DFT results

Formula	Symmetry	System	Method	Remark	Lowest barrier to carrier injection from silicon with the HSE06 hybrid functional [eV]	Hole barrier height from Si (HSE06, most stable facet) [eV]	HSE06 electron injection barrier from silicon at the most stable face [eV]
I₁₀IrTb₆	P1̄, no. 2	(001) surface	band alignment (HSE06, as a correction to r2SCAN+rVV10)	4f levels left out	-1.18	-1.18	0.50